Computed values

HSE06+D3 predicts that a 2D sheet of SnHf2S4Se2 (space group Cm) (2-layer-thick film) has a calculated band gap of 1.41 eV.